glassy In₀.₆₁Sn₀.₁₇Zn₀.₁₄Ge₀.₀₈O₁.₅₆ was studied in DFT (r2SCAN) (remark: a learned potential made the glass), where its static dielectric constant equals 16.6.

glassy InSnGaOx (In:Sn:Ga = 51:42:7) was studied in r2SCAN+rVV10 (remark: a learned potential made the glass), where its density equals 6.633 g/cm³, its Young's modulus equals 118 GPa, its mean coordination of the cations equals 5.71, its mean bond length equals 2.105 Å and its formation energy equals -1.79 eV/atom.

Within DFT (r2SCAN), amorphous Ta93Si7 oxide (remark: a learned potential made the glass) is found to have a static dielectric constant of 16.5.

Within DFT (r2SCAN), glassy Se₀.₃Te₀.₃Ge₀.₂₄As₀.₁₆ (remark: a learned potential made the glass) is found to have a static dielectric constant of 17.3.

Within DFT (r2SCAN), glassy InZnGaOx (In:Zn:Ga = 63:19:18) (remark: a learned potential made the glass) is found to have a static dielectric constant of 15.1.

glassy Se₀.₈₁Si₀.₁₄Ge₀.₀₅ was studied in r2SCAN with HSE06's shift (remark: a learned potential made the glass; this method failed a lab check: Tauc gap, between like materials), where its calculated Tauc gap equals 1.75 eV.

amorphous Zn69In17W14 oxide was studied in r2SCAN with HSE06's shift (remark: a learned potential made the glass), where its refractive index at 633 nm equals 2.087.

a-Al2O3-TiO2-SiO2 (36.1 mol% Al2O3 and 15 mol% SiO2, balance TiO2) was studied in r2SCAN with HSE06's shift (remark: a learned potential made the glass), where its calculated Tauc gap equals 4.36 eV and its refractive index at 633 nm equals 1.922.

amorphous Zr87Si7Al6 oxide was studied in r2SCAN+rVV10 (remark: a learned potential made the glass), where its density equals 5.316 g/cm³, its Young's modulus equals 144 GPa, its mean coordination of the cations equals 6.46, its mean bond length equals 2.115 Å and its formation energy equals -3.58 eV/atom.

amorphous Ti47Nb44Ta9 oxide was studied in r2SCAN with HSE06's shift (remark: a learned potential made the glass), where its calculated Tauc gap equals 4.04 eV and its refractive index at 633 nm equals 2.336.

Within r2SCAN with HSE06's shift, glassy Te₀.₄₇Se₀.₃Sb₀.₂₃ (remark: a learned potential made the glass) is found to have a refractive index at 1550 nm of 4.523.

Within DFT (r2SCAN), glassy Ta₀.₃₁Te₀.₆₉O₂.₁₆ (remark: a learned potential made the glass) is found to have a static dielectric constant of 23.1.

glassy Si-N (46 at.% N, balance Si, mass density 2.725 g cm⁻³) was studied in DFT (r2SCAN) (remark: a learned potential made the glass), where its static dielectric constant equals 10.8.

amorphous Ge34Sn12Se54 was studied in DFT (r2SCAN) (remark: a learned potential made the glass), where its static dielectric constant equals 22.9.

Within r2SCAN+rVV10, amorphous Al71Hf29 oxynitride with 11% N (remark: a learned potential made the glass) is found to have a density of 5.407 g/cm³, a Young's modulus of 154 GPa, a mean coordination of the cations of 5.00, a mean bond length of 1.927 Å and a formation energy of -3.12 eV/atom.

Within r2SCAN with HSE06's shift, amorphous Al68Mg22Si10 oxide (remark: a learned potential made the glass) is found to have a calculated Tauc gap of 5.36 eV and a refractive index at 633 nm of 1.655.

Within DFT (r2SCAN), glassy InSnOx (In:Sn = 57:43) (remark: a learned potential made the glass) is found to have a static dielectric constant of 15.9.

amorphous Ge33Te38Se29 was studied in DFT (r2SCAN) (remark: a learned potential made the glass), where its static dielectric constant equals 16.1.

glassy hafnium zirconium aluminum oxynitride (Hf₀.₅₅Zr₀.₃₁Al₀.₁₄O₁.₂₁₉N₀.₄₇₄) was studied in DFT (r2SCAN) (remark: a learned potential made the glass), where its static dielectric constant equals 22.8.

Within r2SCAN+rVV10, glassy silicon-hydrogen (91 at.% Si and 9 at.% H, mass density 2.226 g cm⁻³) (remark: a learned potential made the glass) is found to have a Young's modulus of 104 GPa, a mean bond length of 2.357 Å, a formation energy of 0.262 eV/atom and a pressure of 0.013 GPa.

Within DFT (r2SCAN), melt-quenched amorphous Zr₀.₆₁Y₀.₃₉ (remark: a learned potential made the glass) is found to have a density of 5.567 g/cm³, a mean coordination of 12.1, a mean bond length of 3.344 Å and a formation energy of 0.167 eV/atom.

glassy Zr₀.₆₅Nb₀.₃₅O₂.₁₇ was studied in DFT (r2SCAN) (remark: a learned potential made the glass), where its static dielectric constant equals 21.4.

Within DFT (r2SCAN), glassy Si₀.₆₁Ti₀.₂₄Li₀.₁₅O₁.₇₈ (remark: a learned potential made the glass) is found to have a static dielectric constant of 6.74.

Within r2SCAN with HSE06's shift, amorphous Ga91Zn9 oxide (remark: a learned potential made the glass) is found to have a refractive index at 633 nm of 1.907.